## adsorbed CH<sub>3</sub>CHOH on Mo(110) with preadsorbed Cl at 8.9 atoms/nm², 1.12 nm² of surface per periodic cell
rev-vdW-DF2 results
remark: the layer rearranges into a higher form than its reference, and a lower one may exist; an adsorbed state may be short-lived
shortest bond from adsorbate C to surface Mo: 2.28 Å
shortest bond from adsorbate O to surface Mo: 2.19 Å
longest C-H bond length within the adsorbate: 1.11 Å
C-C bond length within the adsorbate: 1.52 Å
C-O bond length within the adsorbate: 1.48 Å
O-H bond length within the adsorbate: 0.99 Å